Simulation summary

formula	space group	case	method	maximum PKA displacement at a recoil energy of 11.9 eV [Å]	maximum PKA displacement at a recoil energy of 14.3 eV [Å]	maximum PKA displacement at a recoil energy of 17.2 eV [Å]	maximum PKA displacement at a recoil energy of 20.6 eV [Å]	maximum PKA displacement at a recoil energy of 24.8 eV [Å]	maximum PKA displacement at a recoil energy of 29.7 eV [Å]
C	#227	primary knock-on carbon atom, coordination 4 C, 184-atom box, 0 K, recoil angle ≈3° to [-1-1-1] and 69° to a PKA-to-neighbor bond vector, impact parameter b = 0.2 Å for C 4.6 Å ahead	r2SCAN molecular dynamics	1.01	1.14	1.29	1.46	1.69	2.12